With HSE, we obtain for Al on Ga's site next to Fe on Ga's site in wurtzite GaN (space group P63mc) (charge 0, spin 5/2, about C1 symmetry, nucleus: Ga with 4 N at 1.94 to 1.96 Å, 3.17 Å from the atom with the most spin) (remark: the isotropic part lacks core polarization) an isotropic hf interaction constant a of ⁶⁹Ga of 6.12 MHz and a Ga-69 dipolar hyperfine constant A_dip (A∥ = A_iso + 2A_dip) of 0.94 MHz.
Calculations on Be on Ga's site next to interstitial H in β-Ga2O3 (space group C2/m) (charge +1, spin 1/2, on the Ga site with 4 O at a mean 1.84 Å, about C1 symmetry, nucleus: Ga with 4 O at 1.81 to 1.93 Å, 1.93 Å from the atom with the most spin) with DD-PBE0 on HSE06 geometries (remark: the isotropic part lacks core polarization) yield an isotropic hf interaction constant a of ⁶⁹Ga of -66.3 MHz and a Ga-69 dipolar hyperfine constant A_dip (A∥ = A_iso + 2A_dip) of -1.20 MHz.
Calculations on N on As's site next to S on As's site in zinc-blende GaAs (space group F-43m) (charge 0, spin 1/2, about Cs symmetry, nucleus: Ga with 4 As at 2.45 to 2.47 Å, 7.57 Å from the atom with the most spin) with PBEsol on HSE06 geometries (remark: this charge is never the stable one; probably depends on the cell's size; rough, as it's sensitive to the k-mesh; the isotropic part lacks core polarization) yield an isotropic hf interaction constant a of ⁶⁹Ga of 109 MHz and a Ga-69 dipolar hyperfine constant A_dip (A∥ = A_iso + 2A_dip) of 1.62 MHz.